## MgCuF6 (space group C2/m)
GGA-PBEsol results
mean Mg-site bond distance (CN = 10): 2.422 Å

## Cr4ZrSe8 (space group P-3m1), ε_biax = +2.25% in the (0001) plane, all other strains zero
SevenNet-0 (machine-learned potential) results
strain energy E_s: 7.889 meV per atom
half-trace of the in-plane stress tensor (compression negative): 2.532 GPa